Simulation summary

When the aqueous oxidation of the Ge-Si bond of GeH(SiH3)2-SiH3 (a cluster model of SiGe) by peracetic acid (3 further explicit waters, etchant at 1 mol/L, one-step oxidation) is calculated with PBE0-D3(BJ)/SMD//B3LYP-D4 (remark: this method missed its lab check; the change with temperature is unreliable; ωB97M-V's barriers for Ge and SiGe are far above those from measured etch rates), the log10 of the reaction rate per bond in 1/s from the Eyring equation at 80 °C with 1 M etchant is -3.4.
We ran harmonic transition-state theory on r2SCAN+rVV10//rev-vdW-DF2 on the reaction CH3C(CH3)OH* → CH3C(CH2)OH* + H* on Cu(111) (remark: the same calculation in rev-vdW-DF2 missed its lab check on barriers) and found that its log10 of the rate constant of the forward reaction in s⁻¹ at 200 °C is 9.3, its log10 of the rate constant of the forward reaction in s⁻¹ at 300 °C is 10.2, its log10 of the rate constant of the forward reaction in s⁻¹ at 400 °C is 10.8 and its log10 of the reverse reaction rate per site in s⁻¹ at unit coverages and 300 °C is 6.0.
When the gas-phase reaction TaF4(NH2) → TaF4 + NH2 is calculated with a collision-limit estimate on CCSD(T)//PBE0-D3(BJ) (remark: not checked against measurements), the log₁₀ of the upper-bound high-pressure-limit rate coefficient in s⁻¹ at 200 °C is -26.7, the log₁₀ of the upper-bound high-pressure-limit rate coefficient in s⁻¹ at 300 °C is -18.8 and the log₁₀ of the upper-bound high-pressure-limit rate coefficient in s⁻¹ at 400 °C is -13.3.
When a single Rh adatom at a B-type step on Rh(111) with Ti in every other edge site is calculated with r2SCAN+rVV10 (remark: this method missed its lab check on barriers; the adatom is metastable, as it's lower once it enters or rearranges the surface; the slab's magnetism may be an artefact; the added element's arrangement is assumed), the energy barrier for adatom hops across the upper terrace is 0.180 eV, the Ea for hopping along the step foot is 0.577 eV, the interlayer hopping barrier Ea, upper step edge → lower terrace is 0.727 eV, the excess energy of the hop-down transition state over the terrace-hop transition state is 0.096 eV, the energy barrier for an adatom at the upper step edge to descend by exchange with a step-edge atom is 0.019 eV and the Schwoebel barrier for exchange at the step edge (descent saddle less terrace saddle) is -0.612 eV.
When the gas-phase oxidative addition Co(CO)3 + CH3CH2I → Co(C2H5)I(CO)3 is calculated with ωB97M-V//ωB97X-D3(BJ) (remark: this method missed its lab check on transition metals' reaction enthalpies; the path may end in a higher isomer of the product), the enthalpy of reaction at 298 K is -87.3 kJ mol⁻¹, the molar Gibbs energy change on reaction at 100 °C and a pressure of 1 bar is -26.0 kJ mol⁻¹, the molar Gibbs energy change on reaction at 200 °C and a pressure of 1 bar is -8.7 kJ mol⁻¹, the molar Gibbs energy change on reaction at 300 °C and a pressure of 1 bar is 8.6 kJ mol⁻¹ and the molar Gibbs energy change on reaction at 400 °C and a pressure of 1 bar is 25.9 kJ mol⁻¹.
When a free-standing (001) film of 6 cation layers cut from polar orthorhombic (Pca21) Hf0.5Zr0.5O2 (polar axis c, Hf and Zr in alternate planes, with 1 H2O taken up on each face per 26 Å² cell, faces named by its polarization as cut) is calculated with one-shot HSE06 on r2SCAN+rVV10 orbitals and geometries (remark: not checked against measurements; the film left that phase as it relaxed, and what it became depends on the search; sensitive to the arrangement of H; the k-mesh can miss a band edge), the ionization potential E_vac − E_VBM at the positively polarized surface is 7.77 eV, the ionization potential of the negatively polarized surface is 7.23 eV, the electron affinity E_vac − EC on the side with positive bound polarization charge is 1.98 eV, the depth of the conduction band minimum below the vacuum level of the negative polar face is 1.44 eV and the theoretical bandgap energy (counting any surface states) is 5.79 eV.
We ran r2SCAN on a S–Ga defect pair (S_{O}–Ga_{Si}) in α-quartz O2Si (q = +1) (remark: such values missed their lab check) and found that its Si 2p binding energy shift from the defect-free crystal in the initial-state approximation, for one atom 3.2 Å from the defect centre (lower value of 2 site types at this distance) is 0.36 eV, its initial-state chemical shift of the silicon 2p binding energy, referenced to the perfect lattice, for the atom with the higher value of 2 distinct kinds lying 3.2 Å from the centre of the defect is 1.32 eV, its initial-state O 1s BE shift vs. pristine bulk (one atom, 3.3 Å from defect center) is 0.63 eV, its initial-state O 1s BE shift vs. pristine bulk (one atom, 3.4 Å from defect center) is 1.27 eV, its initial-state Si 2p BE shift vs. pristine bulk (one atom, 3.7 Å from defect center) is 1.66 eV and its O 1s binding energy shift from the defect-free crystal in the initial-state approximation, for one atom 4.0 Å from the defect centre (lower value of 2 site types at this distance) is 1.10 eV.
When polar orthorhombic (Pca21) ZrO2 with Al on 12.5% of the cation sites and compensating vacancies on 3.12% of the O sites (stress-free, one quasi-random Zr28Al4O62 cell, uniform polarization reversal with oxygen crossing the cation planes, through Pbcm) is calculated with HSE06 on r2SCAN+rVV10 geometries (remark: not checked against measurements; the polar phase is strongly distorted), the energy barrier for polarization reversal is 185.4 meV per formula unit.